DFT results

Task: estimate the HSE06@PBE result for cubic zirconium oxysulfide.
Answer: computed Eg (direct) 4.484 eV